SCAN gives MgCd$_{2}$Se$_{3}$ (Imm2, #44) an electron effective mass m* of 0.14 mₑ.